First-principles data

According to r²SCAN, orthorhombic CoSr2Se4 (Pnma, no. 62) has a magnetic moment per atom of 0.0 μB/atom.

According to r2SCAN+U, GaV3O6 (Ia-3) has a magnetic moment per atom of 0.0 μB/atom.

According to r2SCAN+U, colquiriite-type FeCaLiF6 (remark: the magnetic order is undecided) has a magnetic moment per atom of 0.0 μB/atom.

At the r²SCAN level, monoclinic K3NaAg4N4O12F4 (Pm, no. 6) shows a magnetic moment per atom of 0.0 μB/atom.

According to HSE, ZnNi3O4 (Pm-3m) has a magnetic moment per atom of 0.0 μB/atom.

At the r²SCAN level, monoclinic BeLaSi2 (C2/m, no. 12) shows a magnetic moment per atom of 0.0 μB/atom.

At the r²SCAN level, monoclinic GeTcO4 (P2/c, no. 13) shows a magnetic moment per atom of 0.0 μB/atom.

At the r²SCAN level, tetragonal ZnNb (P4/mmm, no. 123) shows a magnetic moment per atom of 0.0 μB/atom.

According to r2SCAN+rVV10, α-TeO2 has a magnetic moment per atom of 0.0 μB/atom.

At the r²SCAN level, hexagonal Mg3SbN (P63/mmc, no. 194) shows a magnetic moment per atom of 0.0 μB/atom.

At the r2SCAN+U level, rhombohedral VMnO2 (R-3m, no. 166) shows a magnetic moment per atom of 0.0 μB/atom.

At the r²SCAN level, MgZnTe2 (I-42d) shows a magnetic moment per atom of 0.0 μB/atom.

At the r²SCAN level, Mg3InN3 (P41) shows a magnetic moment per atom of 0.0 μB/atom.

At the r2SCAN+U+rVV10 level, Bi2CoO5 (Cmc21) shows a magnetic moment per atom of 0.0 μB/atom.

At the r2SCAN+rVV10 level, trigonal Sn2Bi2Te5 (P-3m1, no. 164) shows a magnetic moment per atom of 0.0 μB/atom.

At the r2SCAN+rVV10 level, monoclinic GeMo2O7 (P21/c, no. 14) shows a magnetic moment per atom of 0.0 μB/atom.

At the GGA-PBEsol level, α-MoSi2 (I4/mmm, no. 139) shows a magnetic moment per atom of 0.0 μB/atom.

At the r2SCAN+U level, cubic Zr3Mn2O8 (P4332, no. 212) shows a magnetic moment per atom of 0.0 μB/atom.

At the r2SCAN+U level, Fe3MoO6 (R3) shows a magnetic moment per atom of 0.2 μB/atom.

At the r²SCAN level, In2TaO5 (P2/c) shows a magnetic moment per atom of 0.0 μB/atom.

At the r²SCAN level, monoclinic Mg2Cu2O3 (P2, no. 3) shows a magnetic moment per atom of 0.0 μB/atom.

At the r²SCAN level, CrRu2 (Cmcm) shows a magnetic moment per atom of 0.0 μB/atom.

At the r2SCAN+rVV10 level, hexagonal Ta2HfO7 (P63/m, no. 176) shows a magnetic moment per atom of 0.0 μB/atom.

At the r²SCAN level, monoclinic Mn3Sc5Ca (P21/m, no. 11) (remark: the magnetic order is undecided) shows a magnetic moment per atom of 0.0 μB/atom.